PET-OMat-S (machine-learned potential) run on rock-salt TaC (Fm-3m), -1% biaxial strain in the (001) plane finished: total energy per atom referenced to zero strain = 5.453 meV atom⁻¹, average in-plane stress (tensile positive) = -8.003 GPa